PBEsol ΔSCF on r2SCAN+rVV10 geometries run on bare W(110), Al atom (in C2H6Al; bonded to 2 C, and to 4 W of the surface) of the adsorbed product of the step AlMe3 → AlMe2* + Me*, coverage 0.88 per nm² (remark: its lab check passed, but had no case like this; its calibration, in a metal, may not carry over; the product may have lower forms) finished: Al 2p3/2 core-level binding energy (CLBE, Fermi-level reference, aligned to one measured peak) = 72.26 eV
optB88-vdW on rev-vdW-DF2 geometries run on α-cristobalite SiO2(101) surface with 4.9 single silanol groups per nm², ordered monolayer of the silanetriol C11H26O3Si (O-H* + R-Si(OH)3 → O-Si(OH)2R* + H2O, R = undecyl) (remark: this kind of calculation missed its lab check; the silanes aren't cross-linked) finished: preferred areal density based on per-molecule energy (2.45 versus 4.9) = 2.45 molecules/nm²
HSE06 run on monoclinic hafnium dioxide, C dopant on an O site paired with an interstitial Li atom, most stable geometry for each charge state (remark: the supercell may bias an open shell's anisotropy; not checked against measurements) finished: change in defect formation energy at -1.5% volumetric strain under hydrostatic deformation, charge state 0 = 141 meV, change in defect formation energy at +1.5% volumetric strain under hydrostatic deformation, charge state 0 = -139 meV, formation energy at -2% (001) biaxial strain relative to the unstrained crystal, q = 0 = 222 meV, formation energy at +2% (001) biaxial strain relative to the unstrained crystal, q = 0 = -299 meV, ΔE_f (q = 0) at -1% strain under uniaxial stress along [100] = 69 meV, ΔE_f (q = 0) at +1% strain under uniaxial stress along [100] = -71 meV
ωB97M-V/SMD//B3LYP-D4 run on hydrolysis of the Si–O bond of Si(OH)3-OH in aqueous solution, associative pathway in pure water, 3 extra explicit H2O (remark: this method missed its lab check) finished: Gibbs free energy barrier at 25 °C (largest rise from the reactants or any preceding minimum) = 93.1 kJ/mol, common logarithm of the transition-state theory (TST) rate per bond per second in pure water at 25 °C = -3.5
rev-vdW-DF2 run on bond cleavage in adsorbed CH2CH yielding CH2C* + H* on the Mo/Si termination of tetragonal MoSi2(110) (remark: not checked against measurements) finished: reaction energy at infinite separation of the adsorbed species = -0.29 eV
r2SCAN run on amorphous indium gallium oxide with an atomic In:Ga ratio of 1:1, Ga atom (bonded to 4 O; 2.89 Å from the defect) at an O vacancy (charge +2; the missing O was bonded to 1 In and 3 Ga; nearest metals In at 2.0 Å, Ga at 2.3 Å, Ga at 2.5 Å, Ga at 2.6 Å and Ga at 2.9 Å) (remark: such values missed their lab check; a learned potential made the glass) finished: ⁷¹Ga NMR quadrupolar coupling parameter C_Q = 32.9 MHz, quadrupole asymmetry parameter η = 0.78
r2SCAN-D4//PBE0-D3(BJ) run on gas-phase reaction Ta(NEt)H3 → Ta(NEt)H2 + H (remark: not checked against measurements) finished: DH_298 (bond dissociation enthalpy) = 327.0 kJ/mol
HSE06 on r2SCAN geometries run on amorphous multicomponent oxide with In, Ga and Zn cations in a mole ratio of 2:1:3, O atom (bonded to 1 In, 1 Ga and 1 Zn; 2.83 Å from the defect) at interstitial H (charge +1; as a hydroxyl; nearest metals Zn at 2.5 Å, Zn at 2.5 Å, In at 2.7 Å, Zn at 2.7 Å and In at 3.0 Å) (remark: such values missed their lab check; a learned potential made the glass; the sign means little, as η is near 1) finished: ¹⁷O quadrupolar coupling constant C_Q = 5.07 MHz
LAK on r2SCAN geometries run on reduced-density amorphous InGaZnO4 (ρ = 5.53 g cm⁻³), O atom (bonded to 2 In, 1 Ga and 1 Zn; 3.92 Å from the defect) at interstitial H (charge +1; as a hydroxyl; nearest metals Zn at 2.5 Å, In at 2.6 Å, In at 2.6 Å, In at 2.7 Å and Ga at 2.9 Å) (remark: such values missed their lab check; a learned potential made the glass) finished: ¹⁷O quadrupolar coupling constant C_Q = -3.08 MHz
transition-state theory on rev-vdW-DF2//r2SCAN+rVV10 run on Cl-terminated Si(100)-(2×1), one Cl per surface dimer atom, reaction Cl* + PH2(tBu) → PH(tBu)* + HCl (PH2(tBu) = (tert-butyl)phosphine), lateral cell area 1.18 nm², under 10 Pa of gas (remark: this method missed its lab check on sticking probabilities; a higher saddle may lie on the way; the saddle may be that of another motion) finished: Arrhenius activation energy for reaction from the adsorbed state (250 °C) = 1.04 eV, log10 of the first-order rate constant for reaction of the adsorbed species, in s⁻¹, at 250 °C = 0.3, lg(k_rev/s⁻¹), T = 250 °C = 6.2, log10 of the fraction of impinging molecules that react at 250 °C = -14.1
r2SCAN+rVV10//PBE0-D3(BJ) run on gas-phase reaction SiH3OH → SiH2OH + H (remark: not checked against measurements) finished: heat of reaction, ΔH, at 298 K = 367.5 kJ/mol
CCSD(T)//PBE0-D3(BJ) run on gas-phase reaction As(OEt)3 + NH3 → As(NH2)(OEt)2 + EtOH (remark: not checked against measurements; the barrier from the reactants' complex may be much higher) finished: Δ‡H (one step, 298 K, from separated reactants) = 96.4 kJ/mol
LC-ωPBE-D3(BJ)/SMD//B3LYP-D4 with no outer waters run on aqueous conversion of [VOF(OH)2] (tetrahedral, singlet) to [VO2F(H2O)3] (octahedral, singlet), balanced with H2O(l) (remark: not checked against measurements) finished: ΔG° at 25 °C = 37.2 kJ/mol
r2SCAN+rVV10//rev-vdW-DF2 run on HCOOH(ad) → HCOO(ad) + H(ad) on Cp/Rh(111) (Cp precoverage 1.9 × 10¹⁴ cm⁻²), lateral cell area: 1.57 nm² (remark: the same calculation in rev-vdW-DF2 missed its lab check on clean surfaces' barriers; an adsorbed state may be short-lived; the slab's lower magnetic state isn't used) finished: E_a from the adsorbed reactant = 0.20 eV
r2SCAN run on the bcc W(110) / 4 atomic planes of hcp Ti(0001) / fcc Cu(111) junction, listed from the bottom up, matched at 10:9:12 surface cells, strained by up to 2.2%, each crystal's close-packed rows turned from the last one's by 0° then 29° (remark: an idealized interface) finished: interlayer distance between Ti and the upper Cu = 2.25 Å, shortest Ti–Cu bond length at the upper Ti/Cu interface = 2.49 Å
HSE06 on r2SCAN geometries run on amorphous multicomponent oxide with In, Ga and Zn cations in a mole ratio of 1:3:6, O atom (bonded to 1 In, 1 Ga and 1 Zn; 3.29 Å from the defect) at an O vacancy (charge 0; the missing O was bonded to 1 In, 2 Ga and 1 Zn; nearest metals Ga at 1.7 Å, Ga at 1.7 Å, Zn at 1.8 Å, In at 2.7 Å and Ga at 3.2 Å) (remark: such values missed their lab check; a learned potential made the glass) finished: ¹⁷O quadrupolar coupling constant C_Q = 6.10 MHz
rev-vdW-DF2 run on reaction AlH3(N(CH3)3)* → AlH2(N(CH3)3)* + H* on Al/Ni-terminated NiAl(110) precovered with 4.3 CO per nm², lateral cell area: 0.94 nm² (remark: this method missed its lab check on clean surfaces' barriers) finished: E_a from the adsorbed reactant = 0.11 eV, transition-state energy referenced to the vapor-phase reactant = -1.96 eV, ΔΔE_TS (covered − clean, each vs. gas phase) = -0.12 eV
r2SCAN molecular dynamics run on aluminium oxide, aluminum recoil atom, corundum, CN = 6 (O), 190 atoms, 0 K, PKA direction [0.05 0.95 -1 -0.04], 38° off a PKA-to-ligand vector, impact parameter b = 0.8 Å to O 4.3 Å ahead (remark: this method missed its lab check in oxides; from the kinematics of one head-on collision with a free atom) finished: threshold Xe ion energy for any lasting displacement damage = 29.0 eV, E_min of electrons to transfer E_d (any surviving defect) = 173 keV
TASK run on indium substituting for hafnium near the interface of amorphous HfO2 on amorphous InGaZn4O7, 0.7 Å from interface 1 in a-HfO2, coordinated by 5 O (remark: one site in one model; shallow levels aren't counted) finished: stable charge state q at E_F = E_V (amorphous InGaZn4O7) = 1 e, stable charge state with the Fermi level at the conduction band minimum of a-InGaZn4O7 = -1 e
PBEsol ΔSCF on r2SCAN+rVV10 geometries run on bare Cu(111), O atom (in Cl2OP; bonded to P, and to Cu of the surface) of reacted POCl3 (split into Cl2OP (on Cu) and Cl (on Cu)), coverage 1.14 per nm² (remark: not checked against measurements; other products may be lower) finished: chemical shift of the oxygen 1s binding energy relative to oxygen bonded to phosphorus in POCl3 vapour, corrected by adding the work function of the adsorbate-free surface = -2.61 eV
transition-state theory on r2SCAN+rVV10 run on clean Mo(110) surface, reaction OctPO3H2 → C8H18O3P* + H* (by C-H scission; OctPO3H2 = octylphosphonic acid), lateral cell area 1.54 nm², under 10 Pa of gas (remark: this method missed its lab check on sticking probabilities; crowded by its periodic images; with estimated vibrations) finished: log10 of the first-order pre-exponential factor for reaction of the adsorbed species in s⁻¹ at 250 °C = 12.9, log10 of the first-order rate constant for reaction of the adsorbed species, in s⁻¹, at 250 °C = 7.0
ωB97M-V/SMD//B3LYP-D4 with no outer waters and a literature proton hydration energy run on reaction [Zn(NH3)(H2O)5]²⁺ ⇌ [Zn(NH3)(OH)(H2O)3]⁺ + H2O + H⁺ in aqueous solution (remark: this method missed its lab check; the method's mean absolute error on like measurements is 4.1 log units) finished: ionisation constant pKa at 25 °C = 6.7, ΔG°_rxn(25 °C) = 38.1 kJ/mol
optB88-vdW//rev-vdW-DF2 run on dissociation of adsorbed CF2C(O)CHC(CF3)O into CF3CCHC(CF2)O* and O* on Al-terminated θ-CuAl2(001) (remark: the same calculation in rev-vdW-DF2 missed its lab check; further bonds break past the saddle) finished: E_a from the adsorbed reactant = 0.21 eV
RPBE//rev-vdW-DF2 run on C2* → 2 C* on the Si-terminated CoSi2(111) surface (remark: the saddle has no imaginary mode on a rigid slab; the barrier may be too low, as DFT didn't follow the whole path) finished: E_a from the adsorbed reactant = 2.24 eV